Calculated properties

K₄Ra₂PbAs₄ [P6₃cm, No. 185]; r2SCAN+rVV10 (remark: the crystal is unstable); energy given off on taking up O2 7.75 eV per molecule
Cr2WTe6 [P21/m]; DFT (PBE); largest atomic moment 2.56 μB; magnetisation 0.00 T; size of the spin polarisation at Fermi level 0.0 %; lead of parallel spins over the best other order -83 meV per magnetic atom
Mo(OH)₃·H₂O [P1, No. 1]; r2SCAN+U+rVV10; volume 8.0 Å³/atom
BaSm₂PtO₅ [P4/mbm, No. 127]; PET-OMat corrected by r2SCAN, by classical dynamics; mean linear thermal expansion from 300 K to 1200 K in dynamics under a potential corrected by DFT 12.8 10⁻⁶/K
YCrSiO5 [C2/c]; r2SCAN+U; energy of formation -3.17 eV/atom
NiB₂O₄ [C2/c, No. 15]; DFT (PBE); largest atomic moment 1.57 μB; magnetisation 0.00 T; lead of parallel spins over the best other order -22 meV per magnetic atom
SrAg2O4 [I41/a]; DFT (PBEsol); energy of formation -1.05 eV/atom
Y₃Pt₂HgIn₃ [P-62m, No. 189]; DFT (r2SCAN); density 9.84 g/cm³; cohesive energy 4.42 eV/atom; states at Fermi level 0.33 per eV per atom
HfFeAs [Pnma, No. 62]; DFT (r2SCAN); bulk modulus 146 GPa
CeTa₃O₉ [Ima2, No. 46]; DFT (r2SCAN); energy of formation -3.23 eV/atom
Sc₄SnS₃ [P-6m2, No. 187]; DFT (PBE); net moment 0.00 μB/atom
TmLuO₃ [R-3, No. 148]; DFT (r2SCAN); density 9.49 g/cm³; energy above competing phases 45 meV/atom
KSrSb [P6₃/mmc, No. 194]; r2SCAN+rVV10; density 3.97 g/cm³; energy above competing phases -46 meV/atom; cohesive energy 2.88 eV/atom
ZrCoRhSn [F-43m]; DFT (r2SCAN); energy of formation -0.63 eV/atom
Fe2GeS4 [Pmn21]; DFT (r2SCAN); largest atomic moment 3.17 μB; magnetisation 0.00 T; lead of parallel spins over the best other order -128 meV per magnetic atom; vs lab value: Fe2GeS4 (phase not stated): ordered moment = 3.6 μB (for Fe, 4.2 K, Fe II site)
Cs₂CuAcCl₆ [Fm-3m, No. 225]; r2SCAN+rVV10; shear modulus 7 GPa; Young's modulus 19.6 GPa
Ba₅Cd₂Sb₄O₂ [C2/m, No. 12]; DFT (PBE); density 5.97 g/cm³; energy above competing phases -14 meV/atom; cohesive energy 3.49 eV/atom; states at Fermi level 0.02 per eV per atom
LiMnNiGe [F-43m, No. 216]; DFT (r2SCAN); largest atomic moment 3.74 μB; magnetisation 0.95 T; size of the spin polarisation at Fermi level 98 %; lead of parallel spins over the best other order 197.1 meV per magnetic atom
SrCrCl₄ [I4/mcm, No. 140], element: Cr; PBEsol+U+V (U and V by linear response); band gap by PBEsol+U+V 3.89 eV
RbNaCdTe₂ [I-4m2, No. 119]; PBEsol, Reuss's bound at 300 K; Reuss bulk modulus at 300 K by PBEsol 15.4 GPa
LuPt2 [Fd-3m], (111) surface; DFT (r2SCAN); surface energy 1.74 J/m2
KTiCl₃ [P6₃/mmc, No. 194]; DFT (r2SCAN); volume 25.5 Å³/atom
Co₄Be₃P [P4/mmm, No. 123]; DFT (r2SCAN); energy of formation -0.38 eV/atom
K₂BaO₂ [Cc, No. 9]; hybrid DFT (HSE06); theoretical least direct gap 3.16 eV; density 3.63 g/cm³; energy above competing phases 36 meV/atom